Calculated properties

Q: What does rev-vdW-DF2 give for Ni at the Al position in TiMo₂Al [F4̄3m] (1 out of 16) (remark: doubtful: it includes the strain energy of another functional's geometry)?
A: The substitution energy is -0.21 eV.

Q: What does PET-OMat-S (machine-learned potential) give for Zr at the Ba position in rhombohedral BaBiO₃ (1 out of 8)?
A: The substitution energy is -2.00 eV.

Task: estimate the DFT-HSE06 result for Hf substituting for Zr in Y3ZrO [R-3m] (1 in 7) (remark: doubtful: it includes the strain energy of another functional's geometry).
Answer: substitution energy 0.17 eV

Task: estimate the MS-B86bl result for Hg substituting for Mg in MgCdZn2Se4 [Pmm2] (1 in 4) (remark: doubtful: it includes the strain energy of another functional's geometry).
Answer: substitution energy 2.25 eV